Computed values

BaBiLi3Sb2Sr2 in #38 | r²SCAN+rVV10 shifted to the HSE06 gap | calculated offset of the absorption onset above the band gap: 0.25 eV | direct absorption edge (α = 10 μm⁻¹): 2.22 eV | direct absorption coefficient at 589 nm: 6.3 per μm | limiting efficiency of a 0.5-micrometre-thick solar cell based on the direct absorption spectrum: 25.9 %
CoIr4Rh2Ru in #10 | r2SCAN meta-GGA | Co 3d partial density of states at the Fermi level per eV per Co atom: 1.05 | Ru 4d partial density of states at the Fermi level per eV per Ru atom: 1.10 | Rh 4d partial density of states at the Fermi level per eV per Rh atom: 1.06 | Ir 5d partial density of states at the Fermi level per eV per Ir atom: 0.86
C3Ge3Mo2Nb4 in #15 | r2SCAN meta-GGA | resistivity × MFP, worst axis: 16.4 ×10⁻¹⁶ Ω m²
Ca5Ga2Sb6 in #55 | r²SCAN+rVV10 | stiffness coefficient c11: 81.9 GPa | stiffness coefficient c12: 22.5 GPa | stiffness coefficient c13: 22.0 GPa | stiffness coefficient c22: 76.0 GPa | stiffness coefficient c23: 28.0 GPa | stiffness coefficient c33: 94.5 GPa
ordered CaGa0.75Al0.25 in #25 | r2SCAN meta-GGA | bare intraband plasma frequency ħω_p: 4.09 eV | unscreened plasma energy (minimum over polarisation directions): 2.24 eV | ħω of the lowest plasmon: 12.27 eV | plasmonic quality factor −ε1/ε2 at 633 nm: 0.40 | absorptance averaged over the solar spectrum in the opaque limit: 40 % | visible light transmittance of a 10 nm film: 35 %
Fe3Ge2 in #187 | r2SCAN meta-GGA | volume-normalized absorption cross section of a small nanosphere in water (400–700 nm): 17 μm²/μm³ | volume-normalized absorption cross section of a small nanosphere in water (700–1350 nm): 5.2 μm²/μm³
Al4IrLa2Pt3 in #115 | r2SCAN meta-GGA | bare intraband plasma frequency ħω_p: 3.99 eV | unscreened plasma energy (minimum over polarisation directions): 2.94 eV | ħω of the lowest plasmon: 14.42 eV | plasmonic quality factor −ε1/ε2 at 633 nm: 0.25 | absorptance averaged over the solar spectrum in the opaque limit: 41 % | visible light transmittance of a 10 nm film: 30 %
GdLaO7Zr2 in #74 | r²SCAN shifted to the HSE06 gap | direct absorption edge (α = 1 μm⁻¹): 5.57 eV | calculated offset of the absorption onset above the band gap: 0.48 eV | direct absorption edge (α = 10 μm⁻¹): 6.15 eV | direct absorption coefficient at 589 nm: 0.00 per μm | limiting efficiency of a 0.5-micrometre-thick solar cell based on the direct absorption spectrum: 0.0 %
IrMgRuSb in #216 | r2SCAN meta-GGA | shear modulus: 92.8 GPa | E: 239 GPa | Poisson coefficient: 0.29 | density: 11.8 g/cm³ | bulk modulus −V(∂P/∂V): 187 GPa | universal anisotropy index (5G_V/GR + KV/KR − 6): 0.02
Ge2Te2Zr5 in #64 | r2SCAN meta-GGA | ε″ (interband, 3 eV): 11 | ε″ (interband, 5 eV): 10
CsMgPS4 in P21/m | r²SCAN+rVV10 | volume per atom: 25.0 A^3/atom
BaC2O6Sr in #15 | r²SCAN+SOC | valence-band spin splitting: 0.00 meV | valence-band spin-splitting constant: 0.00 eV Å | spin splitting of the conduction band: 0.00 meV | k-linear conduction-band spin-splitting coefficient: 0.00 eV Å
Hf2PdZnGe2 in Pmc21 | r2SCAN meta-GGA | Drude plasma frequency: 2.62 eV | Fermi-surface rms average of vF: 2.65 ×10⁵ m/s | λ × ρ0: 20.5 ×10⁻¹⁶ Ω m² | lowest free-carrier plasma energy: 2.46 eV | plasma frequency along the direction where it is highest: 2.81 eV | electrical resistivity times electron mean free path (ρ·λ) for transport along the best axis: 18.0 ×10⁻¹⁶ Ω m²
Li2O3Pa in #65 | r2SCAN meta-GGA | effective hole mass parallel to b: 17 m0
Ba4Rh in #64 | r²SCAN+rVV10 | distance between the nearest barium and rhodium atoms: 2.96 angstrom
Y2MgCu3 in P-3m1 | r2SCAN meta-GGA | ε″ (interband, 0.5 eV): 117 | ε″ (interband, 0.75 eV): 46 | ε″ (interband, 1 eV): 21 | ε″ (interband, 1.25 eV): 12 | ε″ (interband, 1.5 eV): 9.8 | ε″ (interband, 2 eV): 9.0